DFT results

crystal & symmetry & system & method & remark & dipole moment per step-edge period μ$_{step}$ (positive for a work function decrease) [D] \\
\hline
Co & Fm$\bar{3}$m & A step (close-packed, with a square microfacet) on the (111) surface, obtained from the unreconstructed stepped (112) surface with single-layer steps and 5.7 Å terraces & RPBE on rescaled PBEsol geometries & such dipoles came out smaller than the few measured ones & 0.190 \\